Computed values

- NbRb2SeBr4Cl (I4mm): HSE (remark: doubtful: it includes the strain energy of another functional's geometry) energy of mixing from Rb2NbSeCl5 and Rb2NbSeBr5 in the I4mm structure 6.245 meV/atom